DFT results

Within HSE, copper-site cadmium in a sheet of CuC4N2H4Cl2 (substitution level 1/4) is found to have a calculated maximum gap around the Fermi energy of 3.011 eV and a calculated HOMO-LUMO energy gap ΔEHL of 3.011 eV. The (001) surface plane of PtEuGe (#198) (film thickness 12.9 Å) was studied in GGA-PBEsol, where its work function φ equals 3.71 eV. CuCo2NbTi (#26) was studied in LDA (remark: doubtful: the cell and its end members may not have kept one structure), where its enthalpy of mixing ΔH_mix from the P4/mbm end members Ti2Co2Cu and Nb2Co2Cu equals 5.843 meV atom⁻¹. Within GGA-PBEsol, Cu2UBa2S5 (#12) is found to have a calculated maximum gap around the Fermi energy of 0.493 eV and a calculated HOMO-LUMO energy gap ΔEHL of 0.000 eV. The (100) surface plane of MnSr2O3Cl (#129) (film thickness 7.7 Å) was studied in PBEsol+DMFT, where its largest persistent d-electron local moment in the paramagnet equals 3.899 μ_B and its instantaneous d-shell moment (maximum over sites) equals 3.986 μ_B. A neutral hafnium vacancy (15-fold site) in RuHf2Si2 (#12) (30-atom simulation cell) was studied in HSE, where its DOS within ~0.4 eV of EF equals 0.352 states/eV per atom. Within r²SCAN+D3(BJ)-ATM, a neutral potassium vacancy (site 2 of 2) in K2RbCsCl4 (#10) (32-atom simulation cell) is found to have a total magnetic moment per cell of 1 μ_B and a max. atomic spin moment ms of 0.146 μ_B. Neutral oxygen at an interstitial site in IrTa7 (#200) (32-atom simulation cell) was studied in optB86b-vdW, where its DOS within ~0.4 eV of EF equals 0.824 states/eV per atom.